Simulation summary

formula & space group & case & functional & result & experiment \\
\hline
Cs3LiF4 & I-43m & - & HSE06 hybrid DFT & calculated direct band gap 7.77 eV & - \\
Pb2AuI7 & P-1 & - & r²SCAN+rVV10 & formation enthalpy -0.46 eV per atom & - \\
hexagonal MnPtGa & - & double counting: fixed, kelvin: 600 & PBEsol+DMFT at 600 K with a fixed double counting & magnetic-ion character at the poorer band edge in DMFT, set to 0 if gapless or if a wide band determines the gap 0.0 %; DMFT average long-lived local moment per Mn atom 3.7 Bohr magnetons & - \\
rhombohedral NaSbF$_6$ & R$\bar{3}$ & - & r2SCAN meta-GGA & density ρ 3.54 g/cm^3; E$_{compound}$ − E$_{competing}$ phases -193 meV atom⁻¹; cohesive energy 3.84 eV per atom & - \\
hexagonal LiYbSn & P6$_3$/mmc & - & r2SCAN meta-GGA & density ρ 6.97 g/cm^3; E$_{compound}$ − E$_{competing}$ phases 42 meV atom⁻¹; cohesive energy 2.91 eV per atom; DOS at E$_F$ 1.14 per eV per atom & - \\
rhombohedral AgCl & R3m & - & HSE06 hybrid DFT & calculated VBM–CBM gap 1.31 eV & AgCl (phase not stated): band gap 3.3 eV (single crystal, 4.2 K, indirect) \\
phenakite-type LiGaSiO$_4$ & - & - & DD-r²SCANH with spin-orbit coupling & excess of the smallest direct bandgap over the fundamental bandgap at the DD-r2SCANH level 0.01 eV & - \\
trigonal Zn$_4$(ClO$_4$)(NO$_3$)$_7$ & P3 & - & r²SCAN+rVV10 & formation enthalpy -0.56 eV per atom & - \\